Computed values

crystal, symmetry, system, theory, remark, result
tetragonal barium titanium oxide, -, Ni replacing Ti, r²SCAN, the perfect host is probably unstable at 0 K, number of unpaired spins in charge state 0 0.0; number of unpaired spins in charge state -2 2; Ni local moment for q = -2 (PAW sphere) 1.66 μ_B
gaseous Se(NH2)2⁺, -, "doublet, cation of: diamidoselenium", ωB97X-D3(BJ), -, Hirshfeld charge on Se 0.58 e; lowest net charge (Hirshfeld) on an individual amido ligand 0.14 e; highest charge on a coordinated NH₂ group from Hirshfeld population analysis 0.28 e; Hirshfeld ρs(Se) 0.57; minimum Hirshfeld fragment spin population ρs among the NH₂ ligands 0.04; highest sum of Hirshfeld atomic spin populations over one amido ligand 0.39
Mo (single atom) / free-standing pristine 1L 1H-MoTe2, -, saddle-point geometry for through-sheet diffusion, r2SCAN+rVV10, -, ΔE_def(sheet) 2.08 eV
one Xe atom on free-standing pristine graphene, -, in its physisorption well, r2SCAN+rVV10, -, distance from the midplane of the sheet 3.62 Å; net atomic charge of Xe from Bader analysis 0.01 e; d_min(guest Xe–sheet C) 3.86 Å; max. atomic displacement (sheet) 0.03 Å; magnetic moment from the integrated net spin density 0.00 μ_B
amorphous gallium-zinc oxide (1:1 Ga:Zn), -, "Zn atom (neighbours O at 1.89, 1.93, 1.97 and 2.03 Å; nearest metal Zn at 2.96 Å; 5.11 Å from the defect) at an O vacancy holding one H (charge 0; as H on metal; the missing O was bonded to 2 Ga and 1 Zn; nearest metals Ga at 1.9 Å, Ga at 1.9 Å, Zn at 2.0 Å, Ga at 3.6 Å and Ga at 3.6 Å)", HSE06 on r2SCAN geometries, a learned potential made the glass; it may ionize in a larger cell; this form is never the stable one in HSE06, local s spin magnetization inside the PAW sphere 0.003 electrons; p component of the local spin magnetization in the PAW sphere 0.004 electrons; l = 2 spin population in the atom's PAW augmentation sphere 0.003 electrons
bulk HfF4, C2/c, etch reaction HfF4(s) + 3 CH3COOH(g) → HfF(CH3COO)3(g) + 3 HF(g), ωB97M-V//r2SCAN+rVV10, only r2SCAN+rVV10 has a lab check's verdict, "overall reaction energy, normalised to the number of atoms removed 2.78 eV"
aqueous-phase Si-O bond-breaking reaction between the HF2⁻ anion and Si(OH)3-OH, -, "no further explicit waters, etchant at 1 mol/L, associative path", ωB97M-V/SMD//B3LYP-D4, "this method missed its lab check; the change with temperature is unreliable; with so few waters the separated reactants lie too high, so the etchant seems too reactive", "free energy of activation ΔG_act (80 °C, max. rise from reactants or any prior minimum) 35.7 kJ mol⁻¹; per-bond log10 TST rate (rate in s⁻¹) for 1 M etchant at T = 80 °C 7.6"
monoclinic HfO2, P21/c, "As on Hf's site, net spin 0 μB at charge -3 and 1 μB at charge -4", r²SCAN, "one charge is never the lowest (negative U); the same atoms are lower as another defect; a lower electronic state was found; it has rearranged away from the named sites; one vibration describes it poorly; one charge would lose its carrier to a band; such barriers missed their lab check, and real ones can be far lower", classical electron capture barrier at charge -3 from the configuration coordinate diagram 1.78 eV
(101) face of alpha-cristobalite SiO2 carrying 4.9 hydroxyls per square nanometre as single silanols, -, "Ge atom (in Cl3GeH2HfO3; bonded to 3 O, and to O of the surface) of the adsorbed product of the step Ge-O-H* + HfCl4 → Ge-O-HfCl3* + HCl (earlier: GeCl4 binds at O-H and loses Cl as HCl, then H2O replaces the grafted group's Cl with OH, releasing HCl (three times)), surface concentration Γ = 0.61 nm⁻²", HSE06 ΔSCF on r2SCAN+rVV10 geometries, "its lab check passed, but had no case like this; a 3p hole stands in for the 3d one; the product may have lower forms", "Ge 3d5/2 binding energy (referenced to the vacuum level of the adsorbate-free surface, calibrated to one measured line) 37.93 eV"
"HfO2 (polar orthorhombic, No. 29) doped with Al and Nb on 6.25% and 6.25% of the cation sites respectively", -, "zero stress, single Hf28Al2Nb2O64 SQS, single domain, axis 1 ∥ long axis, axis 3 ∥ P (fluorite reference)", r2SCAN+rVV10, not checked against measurements, e33 -1.57 C/m2; e31 -2.43 C/m2; e32 -1.72 C/m2; e15 -0.41 C/m2; e24 0.68 C/m2
gas-phase ligand exchange Ti(CH3CH(CH3)O)4 + AlH3 → TiH(CH3CH(CH3)O)3 + AlH2(CH3CH(CH3)O), -, -, collision-limit rate theory on PW6B95-D3(BJ)//ωB97X-D3(BJ), "not checked against measurements; no saddle was found, and the real rate may be far lower; the pair may be trapped as a complex", upper bound on log10 k_HPL at 100 °C (k in cm³/molecule/s) -9.5; upper bound on log10 k_HPL at 200 °C (k in cm³/molecule/s) -9.4; upper bound on log10 k_HPL at 300 °C (k in cm³/molecule/s) -9.3; upper bound on log10 k_HPL at 400 °C (k in cm³/molecule/s) -9.3
the gas-phase abstraction SiH2I2 + H → SiH2I + HI, -, -, PBE0-D3(BJ)//ωB97X-D3(BJ), the same calculation in ωB97M-V missed its lab check on activation energies; the saddle lies below the separated products, ΔH‡(298 K) relative to separated reactants on the doublet surface 4.0 kJ mol⁻¹